[r²SCAN ΔSCF on r²SCAN+rVV10 geometries] amorphous HfO₂ with 6.7 F atoms/nm², C atom (bonded to 2 H, C and Zn, and to Hf of the surface) of intact adsorbed ZnEt2, adsorbed at a surface density of 0.84 × 10¹⁴ per cm² (remark: its lab check passed, but had no case like this; one small patch, and a learned potential made the glass; the surface is metastable, as it has a lower form; a bond of the surface opens): core-level C 1s binding energy (from the vacuum level of the adsorbate-free surface, calibrated to one measured line) = 289.49 eV